Simulation summary

LDA predicts that Al5 Ga3 S2 Se3 Te3 [Pm] (remark: doubtful: it includes the strain energy of another functional's geometry) has a ΔE_mix vs. Pm Ga₈Te₃Se₃S₂ and Pm Al₈Te₃Se₃S₂ of -18.69 meV/atom.